Calculated properties

compound	system	method	remark	²H quadrupole coupling C_Q (eQV_zz/h) [MHz]	quadrupolar asymmetry parameter η<sub>Q</sub>
amorphous InGaZnO<sub>4</sub> cooled from the melt at 3 K/ps	H atom (neighbours Ga at 1.53 Å (which has 3 O); nearest O at 2.24 and 2.69 Å) at an O vacancy holding two H (charge 0; as two H on metals; the missing O was bonded to 2 In and 1 Zn; nearest metals In at 2.0 Å, In at 2.1 Å, Zn at 2.2 Å, Ga at 2.9 Å and Zn at 3.3 Å)	HSE06 on r2SCAN geometries	such values missed their lab check, which had only other elements; a learned potential made the glass	0.086	0.07